DFT results

Calculations on the etch step (*O)3SiF + HF(g) → (*O)2SiF2 + *OH (HF breaking the Si-O back bond, with a neighbouring group of the surface as the proton's relay) on α-quartz SiO₂(101̄0) at 7.6 vicinal silanol groups/nm² (1.31 nm² cell) with transition-state theory on HSE06-D3(BJ)//r2SCAN+rVV10 (remark: r2SCAN+rVV10 missed its lab check on barriers) yield a log10 reaction rate (s⁻¹ per free site, from gas, 1 Torr, 250 °C) of -10.6, a log10 reaction rate (s⁻¹ per free site, from gas, 1 Torr, 600 °C) of -5.6, a log10 of the elementary-step rate constant in s⁻¹ from the adsorbed state at T = 25 °C of -19.9, a log10 of the elementary-step rate constant in s⁻¹ from the adsorbed state at T = 250 °C of -6.2 and a log10 of the elementary-step rate constant in s⁻¹ from the adsorbed state at T = 600 °C of 1.0. With transition-state theory on r2SCAN+rVV10, we obtain for the etch step (*Ge)2(*GeH)GeBr + H2O(g) → (*Ge)2GeBr(OH) + *GeH2 (H2O breaking the Ge-Ge dimer bond) on (100) germanium with a 2×1 dimer reconstruction and every dimer atom singly H-terminated (1.28 nm² cell) (remark: this method missed its lab check on barriers) a log10 reaction rate (s⁻¹ per free site, from gas, 1 Torr, 25 °C) of -15.7, a log10 reaction rate (s⁻¹ per free site, from gas, 1 Torr, 250 °C) of -7.9, a log10 reaction rate (s⁻¹ per free site, from gas, 1 Torr, 600 °C) of -3.7, a log10 of the elementary-step rate constant in s⁻¹ from the adsorbed state at T = 25 °C of -10.7, a log10 of the elementary-step rate constant in s⁻¹ from the adsorbed state at T = 250 °C of -1.2 and a log10 of the elementary-step rate constant in s⁻¹ from the adsorbed state at T = 600 °C of 3.8. With transition-state theory on rev-vdW-DF2//r2SCAN+rVV10, we obtain for the ligand transfer F* + SiHCl(CH3)2 → Cl* + SiHF(CH3)2, which hands Cl to a top Si atom (originally bonded to 3 N and 1 F) on β-Si₃N₄(0001) with F and NH coverages of 6.0 and 6.0 nm⁻², respectively (1.50 nm² cell) (remark: r2SCAN+rVV10 missed its lab check on barriers) a log10 of the rate per empty site in s⁻¹ for gas-phase reactant at 1 Torr crossing the barrier at 150 °C of -21.7, a log10 of the rate per empty site in s⁻¹ for gas-phase reactant at 1 Torr crossing the barrier at 250 °C of -17.5, a log10 of the rate per empty site in s⁻¹ for gas-phase reactant at 1 Torr crossing the barrier at 350 °C of -14.7, a log10 k_ads→TS (s⁻¹) at 150 °C, adsorbed state as reactant of -14.1, a log10 k_ads→TS (s⁻¹) at 250 °C, adsorbed state as reactant of -9.1 and a log10 k_ads→TS (s⁻¹) at 350 °C, adsorbed state as reactant of -5.7. With transition-state theory on HSE06-D3(BJ)//r2SCAN+rVV10, we obtain for the etch step (*Si)2(*SiH)Si• + HBr(g) → (*Si)2(*SiH)SiBr + H(g) (the dangling bond taking Br from HBr) on (100) silicon with a 2×1 dimer reconstruction and every dimer atom singly H-terminated (1.18 nm² cell) (remark: this method missed its lab check on barriers; semilocal DFT tends to lower or remove radicals' barriers) a log10 reaction rate (s⁻¹ per free site, from gas, 1 Torr, 25 °C) of 0.2, a log10 reaction rate (s⁻¹ per free site, from gas, 1 Torr, 250 °C) of 1.9, a log10 reaction rate (s⁻¹ per free site, from gas, 1 Torr, 600 °C) of 3.0, a log10 of the elementary-step rate constant in s⁻¹ from the adsorbed state at T = 25 °C of 4.3, a log10 of the elementary-step rate constant in s⁻¹ from the adsorbed state at T = 250 °C of 8.4 and a log10 of the elementary-step rate constant in s⁻¹ from the adsorbed state at T = 600 °C of 10.6. Calculations on the reaction PH3(g) → PH2* + H* (dissociative adsorption) at two bonded surface atoms (bare C and bare C) on otherwise hydrogen-terminated diamond(110) (1.07 nm² cell) with transition-state theory on RPBE//r2SCAN+rVV10 (remark: r2SCAN+rVV10 missed its lab check on barriers) yield a base-10 logarithm of the per-site rate (s⁻¹, per free site) of barrier crossing from the gas at 1 Torr and 700 °C of 1.2, a base-10 logarithm of the per-site rate (s⁻¹, per free site) of barrier crossing from the gas at 1 Torr and 900 °C of 1.7 and a base-10 logarithm of the per-site rate (s⁻¹, per free site) of barrier crossing from the gas at 1 Torr and 1100 °C of 2.2.